First-principles data

HNMe2 adsorbed on bare TaC(100), coverage 0.78 per nm², intact by r2SCAN+rVV10 (remark: this method missed its lab check) -> adsorption energy E_ads (negative = exothermic) -1.42 eV
HCl adsorbed on Si-terminated IrSi(011) (b < a < c) precovered with 8.9 Cl nm⁻², supercell area of 1.57 nm² by r2SCAN+rVV10//rev-vdW-DF2 (remark: the same calculation in rev-vdW-DF2 missed its lab check on clean surfaces) -> E_ads (negative if bound) -0.19 eV, change in adsorption energy relative to the clean surface (positive = weaker binding) 0.20 eV
Ni(CH₂CHCH₂)₂ on Al-terminated NiAl(100) by r2SCAN+rVV10//rev-vdW-DF2 (remark: the same calculation in rev-vdW-DF2 missed its lab check) -> E_ads (negative if bound) -3.99 eV, reaction energy of formation from solid nickel, gaseous CH₄ and gaseous H₂ 4.08 eV
HBr adsorbate on 4H-SiC(0001̄) with a complete C–H termination layer, undissociated, 1.02 molecules/nm² by HSE06-D3//r2SCAN+rVV10 (remark: not checked against measurements) -> adsorption energy E_ads (negative = exothermic) -0.24 eV
CH3OH adsorbed on Mo(110) precovered with 8.0 O per nm², 1.12 nm² cell by RPBE//rev-vdW-DF2 (remark: the same calculation in rev-vdW-DF2 missed its lab check on clean surfaces) -> E_ads (negative if bound) -0.20 eV, change in adsorption energy relative to the clean surface (positive = weaker binding) 0.07 eV
single I atom on the Rh(111) surface bearing 1.9 CH3C5H4 per nm², supercell area of 1.57 nm² by rev-vdW-DF2 (remark: this method missed its lab check on clean surfaces) -> E_ads (negative if bound) -3.34 eV
adsorbed CH₄ on bare amorphous Al₂O₃, undissociated, 0.90 molecules/nm² by ωB97M-V//r2SCAN+rVV10 (remark: not checked against measurements; one small patch, and a learned potential made the glass) -> adsorption energy E_ads (negative = exothermic) -0.27 eV
SiH₃(NiPr₂) on the bare (110) surface of rutile TiO₂, undissociated, 0.87 molecules/nm² by r2SCAN+rVV10 (remark: not checked against measurements; depends on the slab's thickness; at best metastable, as a reacted form is lower in r2SCAN+rVV10) -> adsorption energy E_ads (negative = exothermic) -1.02 eV
acetic acid adsorbed on hydroxylated monoclinic ZrO2(001), with 7.5 bridging OH per nm², coverage 0.93 per nm², intact by ωB97M-V//r2SCAN+rVV10 (remark: not checked against measurements; at best metastable, as a reacted form is lower in r2SCAN+rVV10) -> adsorption energy E_ads (negative = exothermic) -1.30 eV
O₂ adsorbate on fluorinated MgO(111), σ(bridging F) = 13.1 nm⁻², undissociated, 1.09 molecules/nm² by ωB97M-V//r2SCAN+rVV10 (remark: not checked against measurements) -> adsorption energy E_ads (negative = exothermic) -0.10 eV
TiCl₃ adsorbed on C-precovered (10.7 nm⁻²) Al-terminated Al₃Ti(110), supercell area of 1.4 nm² by r2SCAN+rVV10//rev-vdW-DF2 (remark: the same calculation in rev-vdW-DF2 missed its lab check on clean surfaces; the surface itself rearranges; a ligand has nearly left the adsorbed molecule; the layer has a lower arrangement that the search missed; may include a further rebuilding of the surface) -> E_ads (negative if bound) -4.61 eV
SiCl4 adsorbed on Ni/Si-terminated NiSi(111) precovered with 1.9 (EtCp) per nm², 1.54 nm² cell by r2SCAN+rVV10//rev-vdW-DF2 (remark: the same calculation in rev-vdW-DF2 missed its lab check on clean surfaces) -> E_ads (negative if bound) -0.47 eV
Al(CH₃)₂Cl on Al/Co-terminated CoAl(110) with 3.3 preadsorbed CH₂CHCH₂ per nm², supercell area of 0.91 nm² by RPBE//rev-vdW-DF2 (remark: the same calculation in rev-vdW-DF2 missed its lab check on clean surfaces) -> E_ads (negative if bound) 0.23 eV
SiH₂I₂ adsorbed on Si-terminated tetragonal MoSi₂(112) precovered with 1.8 C₆H₆ per nm², supercell area of 1.65 nm² by r2SCAN+rVV10//rev-vdW-DF2 (remark: the same calculation in rev-vdW-DF2 missed its lab check on clean surfaces) -> E_ads (negative if bound) -0.69 eV
AsH₃ on free-standing monolayer MoS₂ with 1/16 of the top-layer S atoms removed, undissociated, 0.72 molecules/nm² by ωB97M-V//r2SCAN+rVV10 (remark: not checked against measurements) -> adsorption energy E_ads (negative = exothermic) -0.32 eV
H₂O₂ on Si(110) terminated by one H atom per surface Si atom, undissociated, 0.80 molecules/nm² by HSE06-D3//r2SCAN+rVV10 (remark: not checked against measurements; at best metastable, as a reacted form is lower in r2SCAN+rVV10) -> adsorption energy E_ads (negative = exothermic) -0.19 eV